Computed values

| compound | symmetry | case | theory | remark | result | experimental value |
|---|---|---|---|---|---|---|
| Cu₉Zn₂Ge | P4/mmm, #123 | aluminum on the zinc site, 1 in 8 | SG4 | doubtful: it includes the strain energy of another functional's geometry | substitutional energy -0.49 eV | - |
| Al₃P₂Sb | Imm2, #44 | (100) slab, 12.1 Å film | PET-OMat-S (machine-learned potential) | - | surface energy σ 0.67 J/m2 | - |
| In₂NAs | P1, #1 | neutral arsenic vacancy defect (site 1 of 3), 24-atom cell | r2SCAN meta-GGA | - | average outward displacement of the defect's nearest neighbors -0.122 angstrom; largest host-atom relaxation distance 0.491 angstrom | - |
| silver copper sulfide (AgCuS) | Pnma, #62 | (100) slab, 7.9 Å film | BLYP+D3 | - | valence band maximum below the vacuum level 3.09 eV | - |
| Cs2Li4AsSb | Pmm2 | neutral Sb vacancy, 32-atom cell, from the pure elements | HSE06 hybrid DFT | doubtful: it includes the strain energy of another functional's geometry | formation energy 4.04 eV | - |
| Y₅CuTe₄ | I4/m, #87 | (110) slab, 20.1 Å film | DFT-LDA | - | WF 3.77 eV | - |
| Ti₃NbN₄ | Pm-3m, #221 | vanadium on the niobium site, 1 in 4 | r2SCAN meta-GGA | - | near-Fermi-level density of states (DOS, window half-width ≈ 0.4 eV) 0.464 states/eV per atom | - |
| tristrontium aluminate (Sr₃Al₂O₆) | I4/mmm, #139 | (101) slab, 7.4 Å film | HSE06 hybrid DFT | - | theoretical E_gap 3.77 eV | bulk Sr3Al2O6 (Pa-3): band gap 6.3 eV |
| pyrite-type palladium pernitride | - | tin on the palladium site, 1 in 16 | r2SCAN meta-GGA | doubtful | substitutional energy 1.25 eV | - |
| Cs₂K₂OsO₄ | C2/m, #12 | (010) slab, 12.8 Å film | AM05 | - | magnetic moment per atom 0.22 Bohr magnetons per atom | - |
| Y2AuAg3 | P4mm | - | r2SCAN meta-GGA | - | mean atomic volume 21.1 Å^3/atom | - |
| Sc6As5Se | C2/m | (010) surface, 11.5 Å film | HSE06 hybrid DFT | - | theoretical E_gap 0.00 eV | - |
| Ba₂MgO₃ | C2/c, #15 | sulfur on the oxygen site (site 1 of 4), 1 in 12 | HSE06 hybrid DFT | - | theoretical widest band gap in the vicinity of the Fermi level 4.742 eV; theoretical energy separation between the highest filled and lowest empty states 4.742 eV | - |
| TaNi₂Au | Fmmm, #69 | - | BEEF-vdW | - | near-Fermi-level density of states (DOS, window half-width ≈ 0.4 eV) 0.815 states/eV per atom | - |
| Nb3Mo5CN7 | Pm | neutral Nb-on-Mo antisite (site 2 of 5), 32-atom cell | r2SCAN+SOC | - | near-Fermi-level density of states (DOS, window half-width ≈ 0.4 eV) 0.281 states/eV per atom | - |
| CdZn5Se4Te2 | P31m | - | r2SCAN meta-GGA | - | mean atomic volume 25.4 Å^3/atom | - |
| TiNiAl₂ | P3m1, #156 | neutral interstitial oxygen atom, 36-atom cell | HSE06 hybrid DFT | - | near-Fermi-level density of states (DOS, window half-width ≈ 0.4 eV) 0.425 states/eV per atom | - |
| Ta₂NiAl₃ | R-3m, #166 | - | DFT (PBEsol) | - | near-Fermi-level density of states (DOS, window half-width ≈ 0.4 eV) 0.563 states/eV per atom | - |
| Sc₄ZrRh₅ | P4/mmm, #123 | (101) slab, 12.4 Å film | HSE03 | doubtful: it includes the strain energy of another functional's geometry | surface energy σ 2.09 J/m2 | - |
| HfTi2Si2 | P4/mbm | (100) surface, 3.4 Å film | HSE12s | - | WF 4.04 eV | - |
| AgNCO | P2₁/m, #11 | sheet, 1 layer | HISS | - | valence band maximum below the vacuum level 8.42 eV | - |
| Cs₃RbAg₂Bi₂ | Pm, #6 | neutral interstitial argon atom, 32-atom cell, from the pure elements | r2SCAN+D3(BJ) | - | formation energy 0.78 eV | - |
| Lu₂BiO₂ | - | (101) film, about 7 Å thick (on the ordered crystal's own axes), with La for the outermost Lu | HSE06 hybrid DFT | - | theoretical E_gap 0.00 eV | - |
| Cu₅Zn₂Al | I4/mmm, #139 | (100) slab, 5.6 Å film | PET-MAD-S 1.6 (machine-learned potential) | - | surface energy σ 1.61 J/m2 | - |